First-principles data

Crystal; Space group; Method; Remark; Energy of mixing from Pb4SnSe2Te3 and Cd4SnSe2Te3 in the Imm2 structure [meV/atom]
Cd3Pb5Sn2Se4Te6; #5; r2SCAN; doubtful: the cell and its end members may not have kept one structure; 15.82